| crystal | space group | case | theory | remark | result |
|---|---|---|---|---|---|
| surface reaction SiHF_ads → SiF_ads + H_ads on single-crystal Ir(100) | - | - | harmonic transition-state theory on optB88-vdW//rev-vdW-DF2 | the same calculation in rev-vdW-DF2 missed its lab check on barriers; the saddle is mainly another motion than the bond's breaking | lg(k_fwd/s⁻¹) at 200 °C 12.0; lg(k_fwd/s⁻¹) at 300 °C 12.1; lg(k_fwd/s⁻¹) at 400 °C 12.1; log10 of the backward rate constant in site⁻¹ s⁻¹ at 300 °C and unit coverages -0.8 |
| B1 lead sulfide | - | substitutional Ir impurity at the Pb site | hybrid DFT (HSE06) | - | distance between Ir and its nearest neighbor S in the +1 charge state 2.41 Å; Ir off-site displacement, q = +1 0.01 Å |
| glassy Nb2O5 | - | reaction Nb-O + CH3OH → Nb-OCH3 + H-O of one molecule with one Nb-O bond, attack on Nb bonded to 5 O, cleaving one typical 1.83 Å bond to O that bridges 2 Nb at 136° | transition-state theory on r2SCAN+rVV10 | not checked against measurements; a learned potential made the glass; other bonds change too; may be several orders of magnitude too high; the search is unsure in glasses with a metal; the attacked bond doesn't fully break; includes a lasting rearrangement of the glass; the search may have missed a lower form; no tunnelling or back reaction | log10 per-bond rate (s⁻¹, equilibrated with 1 bar of gas, 25 °C) -5.2 |
| a Ga vacancy near the interface of pseudomorphic Al0.5Ga0.5N on GaN(0001) | - | 6.2 Å into the GaN from interface 1, the Ga face, (0001), of GaN against Al0.5Ga0.5N, at a site bonded to 4 N, Fermi level at the VBM of GaN, against α-Ga | hybrid DFT (HSE06) | one site in one model; a broken-symmetry spin state; a hybrid's energy for a metal is a doubtful reference; not checked against measurements | formation energy for a defect charge of +1 7.15 eV |
| Si dangling bond (backed by two O and one Si) with added S near the interface of SiO2 on Si0.75Ge0.25(110) strained to Si | - | 1.4 Å deep in a-SiO2, measured from interface 1 | HISS | one site in one model; a metastable level in HSE06; a lower structure may be missing; the passivant also bonds to other atoms; the same calculation in HSE06 missed its lab check | energy of the +1/0 transition level relative to the valence-band edge of Si0.75Ge0.25 0.30 eV |
| monoclinic hafnium oxide | - | substitutional N impurity at the O site paired with a substitutional Ti impurity at the Hf site, charge +2, spin 1/2, on the O site with 3 Hf at a mean 2.08 Å, about C1 symmetry, nucleus: Ti with 6 O at 1.92 to 2.26 Å and 1 N at 2.01 Å, part of the defect, 2.01 Å from the atom with the most spin | r2SCAN on HSE06 geometries | not checked against measurements | ⁴⁷Ti quadrupolar coupling constant -39.8 MHz |
| V_Si near the SiO2/4H-SiC(11-20) interface | - | site coordinated to 4 C in the 4H-SiC layer, at a distance of 6.8 Å from interface 1 | hybrid DFT (HSE06) | one site in one model; the defect moves or rebonds away from this site | net spin polarization N↑ − N↓ in charge state 0 2 μ_B; minimum carbon–carbon separation across the vacancy in the 0 charge state 1.56 Å; Hirshfeld spin on the main spin-bearing atom, C, q = 0 0.48 μ_B |
| Si2N2O | Cmc21 | Ni on Si's site, charge 0, spin 2, about C1 symmetry, nucleus: Si with 1 O at 1.61 Å and 3 N at 1.71 to 1.76 Å, 3.1 Å from the atom with the most spin | r2SCAN on HSE06 geometries | the isotropic part lacks core polarization | isotropic HFCC of ²⁹Si 6.64 MHz; anisotropic ²⁹Si hyperfine constant b (A∥ = a + 2b) -0.28 MHz |
| amorphous In-Ga-Zn oxide (In:Ga:Zn = 4:2:3) | - | Zn atom (bonded to 5 O; 2.59 Å from the defect) at an O vacancy with one H 3.5 Å away (charge -1; as H on metal; the missing O was bonded to 3 In and 1 Zn; the metals nearest to the vacant site are In at 1.9 Å, In at 2.2 Å, In at 2.2 Å, In at 2.4 Å and Zn at 2.9 Å) | DFT (r2SCAN) | such values missed their lab check; a learned potential made the glass; it may ionize in a larger cell; metals trap two of the electrons, and in HSE06 such forms are almost never as stable as charge +1 | ⁶⁷Zn quadrupole coupling C_Q (eQV_zz/h) 14.1 MHz; electric field gradient asymmetry parameter 0.68 |
| CuAl2 (copper dialuminide) | I4/mcm | C16 structure, (110)[1-11] shear, all other stress components relaxed | DFT (r2SCAN) | - | shear modulus G at small strain 54 GPa |
| Pt_Cu substitutional defect in amorphous Cu50Zr50 | - | site-averaged | RPBE on r2SCAN geometries | not checked against measurements; a learned potential made the glass; some hops end in hardly any well; sites were chosen for an easy hop of the host's atom | vacancy-mediated migration barrier into an adjacent Cu vacancy 0.98 eV |
| InGaAs2 | - | recoiling As atom, CuAu-ordered zinc blende structure, bonded to 2 Ga and 2 In, 144-atom cell at 0 K, kicked about 3° off [1-1-1], 66° from pointing at a bonded neighbour, on a line that passes 2.3 Å from the As atom 3.7 Å ahead, one trajectory after a recoil of 10.9 eV | r2SCAN molecular dynamics | - | time of maximum potential energy 165.7 fs; PKA displacement at the potential energy maximum 4.35 Å; minimum As–As pair separation r_min attained in the simulation box 2.13 Å; minimum As–Ga distance reached in the cell 2.29 Å; minimum As–In distance reached in the cell 2.42 Å; minimum Ga–Ga pair separation r_min attained in the simulation box 3.64 Å |